First-principles data

[r2SCAN meta-GGA] CoCr3Te6 (P-31c): V/N = 24.3 A^3/atom
[r2SCAN meta-GGA] I6Sr2Zn (P-1): V/N = 46.0 A^3/atom
[r2SCAN meta-GGA] CaIr3 (R-3m): V/N = 17.6 A^3/atom
[r2SCAN+rVV10] O7Sn2W (P21/c): V/N = 11.8 A^3/atom